First-principles data

Within HSE06-D3(BJ)//r²SCAN+rVV10 with a ωB97M-V cluster correction, the etch step (*Si)2CCl2 + HCl(g) → (*Si)CHCl2 + *SiCl (HCl breaking the C-Si back bond; once the site has reacted with 1 Cl2; C in place of the reacting Si atom) on (2×1)-reconstructed Si(100) surface with each dimer atom capped by a single Cl (1.18 nm² surface cell) (remark: r2SCAN+rVV10 missed its lab check on barriers; a lower path may exist; includes the strain of a crowded layer) is found to have an intrinsic activation barrier (referenced to the adsorbed reactants) of 2.46 eV, a TS energy relative to isolated reactants of 2.30 eV, an Ea (reverse) of 2.98 eV and an overall forward barrier (maximum energy rise between any two states in reaction order) of 2.46 eV.